First-principles data

| formula | space group | case | functional | remark | result |
|---|---|---|---|---|---|
| alpha-quartz GeO<sub>2</sub> | P3<sub>1</sub>21 | N<sub>O</sub>, net spin moment: 2 μB for charge +1, 1 μB for charge 0 | DD-r²SCAN + one-dimensional multiphonon theory with HSE06 coupling | the same atoms are lower as another defect; from an extrapolated curve; such values missed their lab check badly, and real capture can be far faster | direct multiphonon capture cross-section at 300 K (hole capture at charge 0) 6.9e-18 cm² |
| amorphous In-Ga-Zn oxide (In:Ga:Zn = 2:3:1) | - | O atom (bonded to 1 In, 1 Ga and 1 Zn; 2.72 Å from the defect) at interstitial H (charge -1; as a hydroxyl; nearest metals Ga at 2.5 Å, In at 2.7 Å, Ga at 2.9 Å, In at 2.9 Å and Ga at 3.1 Å) | LAK on r²SCAN geometries | such values missed their lab check; a learned potential made the glass; metals trap two of the electrons, and in HSE06 such forms are almost never as stable as charge +1 | quadrupole coupling C_Q of ¹⁷O 3.92 MHz |
| amorphous SiOCN network in which 11% of the atoms are hydrogen (simulation cell Si<sub>40</sub>O<sub>40</sub>N<sub>18</sub>C<sub>10</sub>H<sub>14</sub>) | - | reaction Si-O + H2S → Si-SH + H-O of one molecule with one Si-O bond, at one 1.66 Å bond picked as typical, with the attacked Si bonded to 2 O, 1 N and 1 C, and the leaving O to 2 Si at an angle of 120° to the bond, in the product | r²SCAN+rVV10 | the glass is a bond-switching model; the attacked bond doesn't fully break | Bader charge of the attacked Si 2.95 e; Bader charge of the leaving O -1.53 e; Bader charge of the molecule's S -0.59 e; Bader charge of the transferred H 0.67 e |
| amorphous In-Zn oxide (In:Zn = 1:1) | - | O atom (bonded to 4 In; 3.29 Å from the defect) at an O vacancy with one H 2.0 Å away (charge -1; as H on metal; the missing O was bonded to 3 In and 1 Zn; the metals nearest to the vacant site are Zn at 1.5 Å, In at 2.0 Å, In at 2.3 Å, In at 2.8 Å and In at 3.0 Å) | HSE06 on r²SCAN geometries | such values missed their lab check; a learned potential made the glass; it may ionize in a larger cell; metals trap two of the electrons, and in HSE06 such forms are almost never as stable as charge +1 | quadrupole coupling C_Q of ¹⁷O -3.65 MHz |
| TiAl | P4/mmm | Br trapped at a vacancy of Ti, Br next to 4 Ti and 8 Al, including the vacancy's formation, Br taken from Br2 gas, removed Ti referred to the pure element | RPBE on rescaled r²SCAN geometries | not checked against measurements; run without spin, though r2SCAN would give the crystal moments | solution energy (without zero-point energy) 2.38 eV; solution energy (with zero-point energy from r2SCAN) 2.39 eV |
| zinc-blende GaAs | F-43m | Ta<sub>i</sub>, 1 × 10^20 defects per cm^3, each with charge +2 and 3 unpaired electrons, no phonon scattering by free carriers | HSE06 (partly with r²SCAN force constants) + T-matrix and Boltzmann transport | the same calculation in r2SCAN missed its lab check on dopants that give free carriers; the defect's scattering is probably a little low; leaves out scattering by the defect's spin or reorientation | lattice thermal conductivity at 300 K (free paths limited by boundaries to 20 nm) 5.13 W/(m K); lattice thermal conductivity at 300 K (free paths limited by boundaries to 100 nm) 9.49 W/(m K); lattice thermal conductivity at 300 K (free paths limited by boundaries to 1000 nm) 15.6 W/(m K) |
| α-AlF3(01-12) with one added AlF3 unit | - | ligand transfer F* + SiI(CH3)3 → I* + SiF(CH3)3, which hands I to the added Al atom (originally bonded to 5 F), 1.92 nm² cell | HSE06-D3(BJ)//r²SCAN+rVV10 | r2SCAN+rVV10 missed its lab check on barriers; a higher saddle may lie on the way; a lower path may exist; the barrier may be largely the molecule's release from another site | activation barrier (from the adsorbed state) 1.86 eV; transition-state energy (relative to the separated reactants) 0.80 eV; reverse barrier (from the adsorbed products) 1.47 eV |
| alpha-Ge | - | nearest-neighbor C<sub>Ge</sub>–Va<sub>Ge</sub> pair, at the measured lattice, charge -1, spin 1/2, about Cs symmetry, nucleus: Ge with 4 Ge at 2.45 Å, 6.42 Å from the atom with the most spin, mean of 2 alike | DD-PBE0 on HSE06 geometries | sensitive to the k-mesh; the isotropic part lacks core polarization | isotropic ⁷³Ge hyperfine coupling a -1.39 MHz; axial ⁷³Ge hyperfine coupling b (A∥ = a + 2b) -0.71 MHz |
| low-cristobalite SiO<sub>2</sub> (101) facet terminated by single silanols at 4.9/nm² | - | C atom (in C4H9O2Sb; bonded to 2 H, O and C) of the adsorbed product of the step O-Sb(OEt)2* + H → O-Sb(OEt)(OCHMe)* + H2 (earlier: Sb(OEt)3 binds at O-H and loses OEt as EtOH), θ = 0.61 nm⁻² | HSE06 ΔSCF on r²SCAN+rVV10 geometries | its lab check passed, but had no case like this; the product may have lower forms; less sure, as electrons probably drifted into a level that the hole pulls down | core-level C 1s binding energy (from the vacuum level of the adsorbate-free surface, calibrated to one measured line) 292.02 eV |
| an extra Ir atom in silicon-rich hydrogenated amorphous silicon nitride (SiN:H) with 13% H | - | Fermi level at mid-gap | HSE06 on r²SCAN geometries | not checked against measurements; the glass is a bond-switching model; no lower charge was tried | most stable charge state -1 e |
| wurtzite-structure AlN containing 6.25 at.% magnesium and 2.08 at.% tungsten relative to total cations | - | 0 GPa, Al<sub>44</sub>Mg<sub>3</sub>WN<sub>48</sub> quasirandom supercell, single configuration | HSE06 on r²SCAN+rVV10 geometries | this method missed its lab check | calculated band gap (counting any defect levels) 3.0 eV |
| isolated Ru adatom at a close-packed step edge of Nb(110) | - | - | transition-state theory on r²SCAN+rVV10 with PBEsol's prefactor | this method missed its lab check on barriers; the adatom is metastable, as it's lower once it enters or rearranges the surface; the program warned about an electronic state; the slab's magnetism may be an artefact; the prefactor is assumed, and may be tenfold off | rate per path of descending the step by exchange (25 °C) 320000 s⁻¹; rate per path of descending the step by exchange (100 °C) 7.1e+06 s⁻¹; rate per path of descending the step by exchange (250 °C) 2.4e+08 s⁻¹; rate per path of descending the step by exchange (400 °C) 1.7e+09 s⁻¹ |
| amorphous 1:4:1 indium-gallium-zinc oxide | - | O atom (bonded to 3 Ga at 1.86 to 2.07 Å), quenched, defect-free, sample ID 4 | LAK on r²SCAN geometries | such values missed their lab check; a learned potential made the glass | quadrupole coupling C_Q of ¹⁷O 5.43 MHz |
| cyclo[C(CH<sub>3</sub>)(SiI)CHCHCHCH](ads) → MeCp(ads) + SiI(ads) on HfSi(210) with Si termination (b < c < a setting) | - | - | harmonic transition-state theory on RPBE//rev-vdW-DF2 | - | log10 of the forward rate constant in s⁻¹ (200 °C) 7.3; log10 of the forward rate constant in s⁻¹ (300 °C) 8.3; log10 of the forward rate constant in s⁻¹ (400 °C) 9.0; log10 of the backward rate constant in s⁻¹ (300 °C, per site at unit coverages) 5.4 |
| SiO<sub>2</sub>/4H-SiC(1-100) | - | C vacancy (charge 0; 5.6 Å into the 4H-SiC from the interface; nearest its centre are Si at 1.8 Å, Si at 1.8 Å and Si at 1.8 Å) in a stack | PBEsol on HSE06 geometries | atoms' shifts narrowly missed their lab check; one small model of the interface | initial-state Si 2p binding-energy shift caused by the defect (one atom 1.8 Å from the defect's centre, the 3rd highest in value of 3 sorts there) 0.14 eV; initial-state Si 2p binding-energy shift caused by the defect (one atom 1.8 Å from the defect's centre, the 2nd highest in value of 3 sorts there) 0.20 eV; initial-state Si 2p binding-energy shift caused by the defect (one atom 1.8 Å from the defect's centre, the highest in value of 3 sorts there) 0.37 eV; initial-state Si 2p binding-energy shift caused by the defect (one atom 1.9 Å from the defect's centre) 0.05 eV; initial-state C 1s binding-energy shift caused by the defect (one atom 2.8 Å from the defect's centre) 0.40 eV; initial-state C 1s binding-energy shift caused by the defect (mean over 2 atoms 2.9 Å from the defect's centre) 0.40 eV |
| CaF<sub>2</sub>(111) | - | ligand transfer F* + SiHCl(CH3)2 → Cl* + SiHF(CH3)2, which hands Cl to a top Ca atom (originally bonded to 7 F), 1.52 nm^2 surface supercell | r²SCAN+rVV10 | - | length of the new Cl-Ca bond in the product 2.81 Å |